Simulation summary

| formula | case | functional | remark | shortest Al–O bond length [Å] | largest bonded Al–O distance [Å] | r(Al_surf–O_ads) [Å] |
|---|---|---|---|---|---|---|
| bare α-Al2O3(1-102) | surface Al atom (bonded to 5 O, and to O of the adsorbate; 0.3 Å below the adsorbate-free surface's top heavy atom; one of 2 alike) beside intact adsorbed acetylacetone (enol), coverage 0.82 per nm² | r²SCAN+rVV10 | at best metastable, as a reacted form is lower | 1.78 | 2.05 | 1.90 |